At the DFT (PBEsol) level, trigonal Cd2MgSe3 in P3m1 (remark: without LO-TO splitting) shows a highest zone-center phonon frequency of 288 cm-1.

According to DD-PBE0, C5H13Cl3N2Zn in P21 (at 8 GPa) has a calculated band gap of 8.59 eV.

At the DFT (PBEsol) level, tetragonal Zn3Cd2Se5 in I-4m2 (+1.2% (001) biaxial strain) shows a calculated smallest direct gap of 0.811 eV.

According to HSE06 hybrid DFT, tetragonal VNbSc2O8 in I-4m2 (lattice fixed to that of Y2NbVO8) has a calculated band gap of 4.51 eV.

At the r2SCAN meta-GGA level, Rh3Ni3Ru2Al8 in P4/mmm (-0.5% biaxial strain in the (001) plane) shows a strain normal to the (001) plane of 0.432 %.

According to PBE0, tetragonal CrSrO2 in P4/mmm has a largest spin moment on one atom of 3.431 μB.

According to r2SCAN meta-GGA, monoclinic Sc3Te2Se2 in C2/m has a formation energy of -1.71 eV/atom.

At the MS-B86bl level, eta-Sn4Au in Ccce (+1.2% axial strain in the [100] direction) shows a density of states within about 0.2 eV of the Fermi level of 0.444 states/eV per atom.

According to r²SCAN+SOC, Ti4W5 in P-3m1 has a volume of 16.0 Å³/atom.

At the DFT (PBEsol) level, trigonal SnCd5S5Te in P3m1 shows a volume of 21.9 Å³/atom.

According to rSCAN, CsNbCl3 in P63/mmc has a calculated band gap of 0.00 eV.

According to HSE06 hybrid DFT, triclinic Ga2Zn3CdAg2S8 in P1 (+1.5% axial strain in the [010] direction) has a calculated smallest direct gap of 2.691 eV.

At the DFT-LDA level, MoReS3Se in P3m1 (at 4 GPa) shows a net magnetic moment of 0.00 μB/atom.

At the evGW@r²SCAN level, CsPbI3 in Cmcm shows a calculated smallest direct gap of 4.013 eV.

At the BEEF-vdW level, orthorhombic ZnPdCoO4 in Imma shows a density of states within about 0.4 eV of the Fermi level of 0.377 states/eV per atom.

At the rVV10 level, orthorhombic copper(I) dicyanamide (CuC2N3) in Cmcm shows a volume of 13.4 Å³/atom.

At the MACE-MPA-0 (machine-learned potential) level, tetragonal P2O2Se in I4/mmm shows a formation energy of -0.23 eV/atom.

According to HSE06 hybrid DFT, tetragonal Co4VHf3 in P4/mmm has a density of states within about 0.2 eV of the Fermi level of 0.294 states/eV per atom, a spin polarisation near the Fermi level of 49.28 % and a largest spin moment on one atom of 1.668 μB.

At the r²SCAN+D3(BJ) level, triclinic VI5 in P-1 (at 6 gigapascals) shows a density of states within about 0.4 eV of the Fermi level of 0.720 states/eV per atom, a spin polarisation near the Fermi level of 40.38 % and a largest spin moment on one atom of 1.428 μB.

At the PET-MAD-S 1.6 (machine-learned potential) level, RbCsAg2Te2 in P-3m1 shows a shear modulus (Hill average) of 14.29 GPa, a Young's modulus (Hill average) of 36.33 GPa, an elastic constant C11 of 62.69 GPa, an elastic constant C12 of 27.71 GPa, an elastic constant C13 of 13.18 GPa and an elastic constant C33 of 28.74 GPa.

According to r2SCAN meta-GGA, tetragonal InB3P4 in P-4m2 has a volume of 14.5 Å³/atom.

According to HSE06 hybrid DFT, perovskite VScO3 (+0.5% axial strain in the [010] direction) has a net magnetic moment of 0.40 μB/atom.

According to MACE-MPA-0 (machine-learned potential), trigonal trizinc diantimonide (Zn3Sb2) in P-3m1 has an elastic constant C44 of 14.38 GPa, a Poisson's ratio (Hill average) of 0.350, a longitudinal speed of sound in a polycrystal of 3.239 km/s, a transverse speed of sound in a polycrystal of 1.556 km/s and an elastic Debye temperature of 183.4 K.

At the r²SCAN+D3(BJ) level, monoclinic C6H6BrN in P21/m shows a lowest optical phonon at the zone centre (negative if imaginary) of 24.30 cm⁻¹.

According to PET-MAD-S 1.6 (machine-learned potential), tetragonal CdZnZr4 in P4/nmm has an elastic constant C44 of 58.57 GPa, a Poisson's ratio (Hill average) of 0.353, a longitudinal speed of sound in a polycrystal of 4.056 km/s, a transverse speed of sound in a polycrystal of 1.935 km/s and an elastic Debye temperature of 234.0 K.

According to r2SCAN meta-GGA, monoclinic NiPdGe2 in P21/m (-3.6% axial strain in the [001] direction) has a density of states within about 0.2 eV of the Fermi level of 0.296 states/eV per atom and a uniaxial stress, positive in tension of -4.179 GPa.

At the MACE-MPA-0 (machine-learned potential) level, tetragonal Pd4Mo in I4/m (+3% (001) biaxial strain) shows a volume of 15.6 Å³/atom.

At the HSE06 hybrid DFT level, orthorhombic SnPbS2 in Amm2 (+0.5% (001) biaxial strain) shows a mean electron effective mass of 0.21 m_e.

According to DFT (PBEsol), CrHfCN in Imma (remark: doubtful: it relaxed to a cell whose proportions differ from the given one's by over 8%) has a volume of 10.4 Å³/atom.

At the r2SCAN meta-GGA level, tetragonal Al3Cu7Ru2 in I-4m2 shows a volume of 12.5 Å³/atom.

At the DFT (PBEsol) level, tetragonal Ag3NiHf8 in P4/mmm shows a volume of 19.2 Å³/atom.

At the r2SCAN meta-GGA level, tetragonal Ga5InFe2Ti8 in I4/mmm shows a density of states within about 0.4 eV of the Fermi level of 0.688 states/eV per atom.